DFT results

Calculations on the cubic PtIn2(111)/hexagonal MgTe(10-10) interface with r2SCAN+rVV10 with HSE06 band edges (remark: this method failed a lab check: a barrier's change between two metals on one substrate) yield an electron barrier of 1.80 eV and a hole barrier of 1.31 eV.

Calculations on the monoclinic MoTe2(001)/cubic ZnTe(100) interface, coincidence cell 2 with r2SCAN+rVV10 with HSE06 band edges (remark: this method failed a lab check: a barrier's change between two metals on one substrate) yield an electron barrier of 2.09 eV and a hole barrier of -0.0543 eV.

With G0W0@r2SCAN, we obtain for KBeAs (P63/mmc) (start: r²SCAN) a least direct gap by G0W0 from r2SCAN of 2.20 eV and an excess of the least direct gap over the band gap by G0W0 from r2SCAN of 0.00 eV.

With r²SCAN, we obtain for Hf2FeCoSb2 (P-4m2) a net moment of 0.00 μB/atom.

Calculations on cubic ErAs(100)/cubic CaS(100), coincidence cell 2 with r2SCAN+rVV10 (remark: this method failed a lab check: work of separation) yield a work of separation of 0.459 J/m².

With r2SCAN+rVV10, we obtain for Im-3m K(110) on P63mc BeO(11-20) (remark: this method failed a lab check: work of separation) a work of separation of 0.172 J/m².

Calculations on cubic Pt(100)/tetragonal MgSiAs2(001) with r2SCAN+rVV10 (remark: this method failed a lab check: work of separation) yield a work of separation of 3.85 J/m².

Calculations on cubic AlSb(110)/orthorhombic SrCaSi(100) with r2SCAN+rVV10 yield a work of separation of 1.17 J/m², a shortest distance across of 2.32 Å and an interface dipole of 2.47 eV.